First-principles data

Q: What does r2SCAN+rVV10 with HSE06 band edges give for cubic BaSnO3 (110) on cubic ZnSe (110)?
A: The valence band lineup (BaSnO3 measured from ZnSe) is -2.69 eV and the conduction band lineup (BaSnO3 measured from ZnSe) is -2.44 eV.

Task: estimate the r2SCAN+rVV10 with HSE06 band edges result for cubic SrF2 (111) on trigonal CaMg2Sb2 (0001).
Answer: valence band lineup (SrF2 measured from CaMg2Sb2) -6.09 eV and conduction band lineup (SrF2 measured from CaMg2Sb2) 1.81 eV

Q: What does r2SCAN+rVV10 give for cubic CdSe (110) on top of rhombohedral RbLuO2 (10-14)?
A: The W_sep is 0.483 J m-2, the shortest interfacial contact distance is 2.16 Å and the interface dipole is 1.61 eV.

Q: What does r2SCAN+rVV10 give for I4/mcm W5Si3(110) on Ibam Ba2ZnSb2(010) (remark: this method failed a lab check: work of separation)?
A: The W_sep is 1.45 J m-2.

Task: estimate the r2SCAN+rVV10 result for cubic GaSb (110) on top of rhombohedral LaAlO3 (11-20).
Answer: W_sep 0.734 J m-2, shortest interfacial contact distance 1.94 Å and interface dipole 0.912 eV

Q: What does r2SCAN+rVV10 give for P63/mmc WS2(0001) on R-3m Bi2Te3(0001)?
A: The W_sep is 0.251 J m-2, the shortest interfacial contact distance is 3.57 Å and the interface dipole is 0.0712 eV.

Q: What does r2SCAN+rVV10 give for face-centered cubic Au (111) on top of foordite SnNb2O6 (100) (remark: this method failed a lab check: work of separation)?
A: The W_sep is 0.708 J m-2.

Q: What does r2SCAN+rVV10 with HSE06 band edges give for orthorhombic Ni2Si (100)/tetragonal PtS (101) (remark: this method failed a lab check: a barrier's change between two metals on one substrate)?
A: The n-type Schottky barrier is 0.666 eV and the p-type Schottky barrier is 0.901 eV.

Q: What does r2SCAN+rVV10 with HSE06 band edges give for palmierite-type Ba3V2O8 (01-12) on tetragonal CuInSe2 (110), lattice match 2?
A: The valence band lineup (Ba3V2O8 measured from CuInSe2) is -3.13 eV and the conduction band lineup (Ba3V2O8 measured from CuInSe2) is 1.47 eV.

Q: What does r2SCAN+rVV10 with HSE06 band edges give for a Sb2Te2Se/GaSe van der Waals heterostructure (remark: this method failed a lab check: barrier for holes)?
A: The valence band lineup (GaSe measured from Sb2Te2Se) is -1.16 eV.

Q: What does r2SCAN+rVV10 give for C2/m Nb2Se(001) on Fm-3m ZrC(100), fit 2?
A: The W_sep is 1.66 J m-2, the shortest interfacial contact distance is 2.12 Å and the contact potential difference V_CPD is -0.355 eV.

Q: What does r2SCAN+rVV10 give for AlGeTe3 in R-3?
A: The ΔEf is -0.30 eV/atom.

Q: What does r2SCAN+rVV10 give for body-centered cubic Li (110) on top of orthorhombic BaAu2P4 (011)?
A: The shortest interfacial contact distance is 2.37 Å and the interface dipole is -1.08 eV.

Q: What does r2SCAN+rVV10 with HSE06 band edges give for P63/mmc Ru2B3(10-10) on P63mc AlN(10-10) (remark: this method failed a lab check: a barrier's change between two metals on one substrate)?
A: The n-type Schottky barrier is 2.64 eV and the p-type Schottky barrier is 3.01 eV.

Task: estimate the r2SCAN result for La3Ga2Al9 in Immm.
Answer: ΔEf -0.42 eV/atom

Task: estimate the r2SCAN+rVV10 result for Fm-3m Ca(111) on Fm-3m K2Te(111).
Answer: shortest interfacial contact distance 3.36 Å and interface dipole 2.01 eV